DFT results

We ran rVV10 on a neutral Y interstitial in Be2Y2SiO7 (space group P-421m) (48-atom cell, from the pure elements) (remark: doubtful: it includes the strain energy of another functional's geometry) and found that its formation energy is 8.63 eV. When a neutral vacancy on the Sr sublattice (next to 7 Cu and 6 Sr) in orthorhombic Sr₄Cu₃Ga (space group No. 25) (32-atom host supercell, chemical potentials taken from the elemental phases) is calculated with HSE06 (remark: doubtful: it includes the strain energy of another functional's geometry), the formation energy is 1.41 eV.